DFT results

| Crystal | Space group | System | Method | Result |
|---|---|---|---|---|
| HfSnS4 | Pc | - | GGA-PBEsol | electron band mass 0.49 m_e |
| CdZnSeTe | R3m | +1.5% uniaxial strain along [1-100] | r²SCAN | min. optical phonon freq. at Γ (imag. as negative) 39.95 cm⁻¹ |